Compound & Symmetry & System & Functional & Remark & Result \\
\hline
bare Ru(0001) & - & reaction Hf(MeCp)2Me(OMe) → Hf(MeCp)2(OMe)* + Me* (Hf(MeCp)2Me(OMe) = methoxo(methyl)bis(methylcyclopentadienyl)hafnium) at a full inhibitor layer of 3-hexyne (bound by hexyne → C6H9* + ½ H2; 3.2 per nm²), less one molecule per cell,, 1.57 nm² cell & optB88-vdW//r2SCAN+rVV10 & not checked against measurements; a product has no bond to the surface, and might desorb & ΔE$_r$ for forming the adsorbed products from the non-interacting reactants 0.14 eV \\
hafnium oxide & #14 & baddeleyite, a < b < c, β = 100°, uniaxial strain perpendicular to (001), transverse lattice vectors fixed & r²SCAN & - & dilatation at 1.2% applied strain in tension 1.2 %; dilatation at 3% applied strain in tension 3.0 %; dilatation at 4.5% applied strain in tension 4.5 %; dilatation at 6% applied strain in tension 6.0 %; dilatation at 6.8% applied strain in tension 6.8 %; dilatation at 7.5% applied strain in tension 7.5 % \\
electron-impact ion-pair formation from gas-phase SiH$_3$(NiPr$_2$) giving SiH$_2$(NiPr$_2$)⁺ and H⁻ & - & - & r2SCAN-D4//ωB97X-D3(BJ) & not checked against measurements & 0 K thermochemical threshold energy 9.00 eV \\
SiF$_4$(ads) → SiF$_3$(ads) + F(ads) on Ir(211) at a Si precoverage of 16.4 nm⁻² & - & simulation cell of 1.09 nm² in the surface plane & optB88-vdW//rev-vdW-DF2 & not checked against measurements; the surface itself rearranges; the layer rearranges into a lower form than its reference; the layer is metastable & reaction energy with each species adsorbed separately -0.72 eV \\
zinc-blende GeSi & - & substitutional Ir impurity at the Si site & G0W0@r2SCAN + r2SCAN relaxation energies & spin-orbit coupling matters here, and is left out; less sure for a partly filled d or f shell; not converged with the cell's size; not checked against measurements & ε(0/+) − E$_v$ 0.50 eV; ε(-/0) − E$_v$ 0.98 eV \\
gaseous Mo(MeCp)(CO)(NO) & - & name: carbonyl(methylcyclopentadienyl)(nitrosyl)molybdenum & B2GP-PLYP-D3(BJ)//ωB97X-D3(BJ) & not checked against measurements; spin-contaminated & vertical electron affinity (VEA) 0.60 eV; electron affinity (adiabatic) 0.96 eV; vertical detachment energy of the anion 2.32 eV \\
W(CH$_3$)$_6$* + H* → W(CH$_3$)$_5$* + CH$_4$* on Si-terminated tetragonal WSi$_2$(112) & - & - & optB88-vdW//rev-vdW-DF2 & the same calculation in rev-vdW-DF2 missed its lab check & activation energy E$_a$ (reference: reactants adsorbed separately) 1.00 eV \\
aqueous conversion of [Zn(OH)2(H2O)3] (trigonal bipyramidal, singlet) to [Zn(OH)2(H2O)4] (octahedral, singlet) & - & equation balanced using liquid H2O & ωB97M-V/SMD//B3LYP-D4 with 12 explicit outer waters and a learned potential's vibrations & not checked against measurements; unsure by about 10 kJ/mol & standard-state Gibbs free energy change (25 °C) 17.0 kJ mol⁻¹ \\
Co(CO)$_3$(NO) on Co/Si-terminated CoSi(100) with 6.8 preadsorbed Cl atoms/nm² & - & simulation cell of 1.17 nm² in the surface plane & RPBE//rev-vdW-DF2 & the same calculation in rev-vdW-DF2 missed its lab check on clean surfaces; the surface itself rearranges; a bond is so stretched that an adsorbate may be little more than its pieces; the layer rearranges into a higher form than its reference, and a lower one may exist; a pose with a barely broken bond is lower; an adsorbed state may be short-lived; it may split as it lands & change in E$_{ads}$ with respect to the pristine surface (positive = less strongly bound) 1.75 eV \\
dissociative electron capture by gaseous Rh(CO)$_3$(NO) to form the Rh(CO)$_2$(NO)⁻ anion and neutral CO & - & - & PBE0-D3(BJ)//ωB97X-D3(BJ) & not checked against measurements; the double hybrid and the other functionals disagree & 0 K thermochemical threshold energy -0.97 eV \\
Cu$_2$O(100) with 5.6 bridging OH/nm² (model of native copper oxide) & - & reaction butanal → C4H7O* + H* (by C-H scission), lateral cell area: 1.43 nm² & optB88-vdW//r2SCAN+rVV10 & not checked against measurements & reaction energy to the adsorbed products relative to the separated reactants (annealed surface) -0.22 eV \\
CH$_3$I adsorbed on the Mo(321) surface & - & - & rev-vdW-DF2 & - & ΔE$_{ZPE}$ upon adsorption 0 eV; net atoms-in-molecules (AIM) charge of the adsorbate -0.06 e; change in work function due to adsorption of one adsorbate per 1.11 nm² -0.63 eV; highest harmonic vibrational frequency of the adsorbate 3108 1/cm \\
a-In–Ga–Zn–O with cation ratio In:Ga:Zn = 1:4:1 & - & Ga atom (neighbours O at 1.80, 1.82, 1.83 and 1.94 Å; nearest metal Ga at 3.13 Å; 2.49 Å from the defect) at interstitial H (charge +1; as a hydroxyl; nearest metals Ga at 2.5 Å, Zn at 2.5 Å, In at 3.0 Å, Ga at 3.4 Å and In at 3.4 Å) & HSE06 ΔSCF on r2SCAN geometries & not checked against measurements; a learned potential made the glass; without the cell's charged background, about 0.2 eV higher per unit of positive charge & Ga 2p core-level binding energy shift relative to the Ga average in the defect-free film -0.07 eV \\
missing O atom near the interface of amorphous Al$_2$O$_3$ with amorphous InGa$_3$Zn$_2$O$_8$ & - & 2.6 Å into the amorphous InGa3Zn2O8 from interface 1, total charge +2, reaction: H in the O vacancy + H on a nearby anion → the vacancy + H2 & HISS + transition-state theory with a kT/h prefactor & one path at one site in one model; may include a change elsewhere in the stack; not checked against measurements & log₁₀ of the forward reaction rate (s⁻¹) including zero-point energy at 125 °C 1.2; log₁₀ of the forward reaction rate (s⁻¹) including zero-point energy at 400 °C 6.2; log10 of the ZPE-corrected reverse rate constant in s⁻¹ at 125 °C 11.0; log10 of the ZPE-corrected reverse rate constant in s⁻¹ at 400 °C 12.0 \\
a-In–Ga–Zn–O with cation ratio In:Ga:Zn = 3:1:1 & - & Zn atom (bonded to 5 O; 3.90 Å from the defect) at an O vacancy holding one H (charge -1; as H on metal; the missing O was bonded to 3 In; nearest metals In at 1.8 Å, In at 2.0 Å, In at 2.5 Å, Zn at 2.6 Å and In at 3.6 Å) & LAK on r2SCAN geometries & such values missed their lab check; a learned potential made the glass; metals trap two of the electrons, and in HSE06 such forms are almost never as stable as charge +1 & ⁶⁷Zn quadrupole coupling constant (C_Q) 28.3 MHz \\
aqueous-phase reaction SiH(GeH$_3$)$_2$-SiH$_3$ + F⁻ (Si–Si cleavage, SiGe cluster model) & - & 3 additional explicit water molecules, 1 M etchant, associative mechanism & LC-ωPBE-D3(BJ)/SMD//B3LYP-D4 & this method missed its lab check & maximum Gibbs energy rise from the reactants or any minimum to a later transition state at 25 °C 132.6 kJ mol⁻¹; common logarithm of the transition-state theory (TST) rate per bond per second in 1 molar etchant at 25 °C -10.4 \\
the gas-phase ligand exchange SiH3N(CH3)2 + SiH3N(CH3)2 → SiH2(N(CH3)2)2 + SiH4 & - & - & transition-state theory with Eckart tunneling on CCSD(T)//ωB97X-D3(BJ) & not checked against measurements & log10 of the bimolecular rate constant in cm³/(molecule·s) at 100 °C (high-pressure limit) -26.8; log10 of the bimolecular rate constant in cm³/(molecule·s) at 200 °C (high-pressure limit) -24.6; log10 of the bimolecular rate constant in cm³/(molecule·s) at 300 °C (high-pressure limit) -23.2; log10 of the bimolecular rate constant in cm³/(molecule·s) at 400 °C (high-pressure limit) -22.1 \\
O vacancy filled by one H in amorphous In-Ga-Zn oxide, In:Ga:Zn atomic ratio 2:1:1 & - & N = 3 sites, environment 1 In + 2 Ga, mean & HSE & a learned potential made the glass; not checked against measurements & lowest saddle-point energy relative to the metal-bound H state for a single hop to a hydroxyl, q = +1 1.02 eV; easiest single-hop barrier for hydrogen migration among the metal cations, charge state +1 1.30 eV \\
Nb_Si substitution in the Ru(0001)/amorphous SiO$_2$/Ru(0001) sandwich containing 1.1 extra O per nm² & - & 2.5 Å off the electrode's outermost plane at interface 1, site: 4 O, 10.5×10¹³ per cm² & GGA-PBEsol & one site in one model; only its sign was checked against measurements & change in n-type Schottky barrier height, ΔSBH_n (positive with rising EWF) -0.21 eV \\
Cl occupying the oxygen site in amorphous 1:3:2 In-Ga-Zn oxide & - & parent site O, CN = 4: Ga 1.82 Å, Zn 1.99 Å, Zn 2.00 Å, Zn 2.02 Å, Fermi level: CBM, references: ½Cl$_2$, ½O$_2$ & DD-PBE0 & a learned potential made the glass; not checked against measurements; one site in one model; includes a lasting rearrangement of the glass & E^f (q = -1) 2.56 eV \\
perovskite SrTiO$_3$ with 1 Al_Ti and 1 Ta_Ti substitutions in 8 formula units & - & most stable configuration found, stress-free, Pm symmetry, pseudocubic setting (a ≤ b ≤ c) & r2SCAN+rVV10 & not checked against measurements & lattice parameter a 3.889 Å; length of lattice vector b 3.889 Å; c 3.906 Å; cell volume divided by the number of formula units 59.08 Å^3; average cation–anion–cation bond angle between linked octahedra 173.0 deg \\
gaseous Zn(EtCp)2 & - & name: bis(ethylcyclopentadienyl)zinc & ωB97X-D3(BJ) & - & length of the shortest bond between central Zn and ligand C 1.992 Å; longest centre–ligand distance r$_{max}$(Zn–C) 3.359 Å; EtCp-Zn-EtCp angle 154 degrees \\
O_i in amorphous InGaZnO$_4$ & - & where the defect of charge 0 is a peroxide species, first O coordinated to Ga at 1.91 Å and In at 2.63 Å, second to In at 2.17 and 2.24 Å & HSE & a learned potential made the glass; not checked against measurements, and a related check on crystals missed; a single hole may be bound too weakly; one site in one model; includes a lasting rearrangement of the glass; a lower form of another sort isn't counted & E$_c$ − ε(-/0) 0.45 eV; E$_c$ − ε(2-/-) 1.63 eV; ε(-/0) − E$_v$ 1.96 eV; ε(2-/-) − E$_v$ 0.77 eV \\
adsorbate-free Si(001)-(2x1) & - & band of the antisymmetric deformation of SiH3 bonded to Si (mixed with the scissor of SiH2 bonded to C and Si; 2 modes per cell) at the reacting site after the step Si2H6(g) → Si2H5* + H* (at the two atoms of one dimer (bare Si and bare C)), lateral cell size 2.4 nm² & r2SCAN+rVV10 & the product may have lower forms & ω$_{harm}$ (intensity-weighted mean) 922 1/cm; harmonic frequency ω of the deuterated analog (D for H) 660 1/cm \\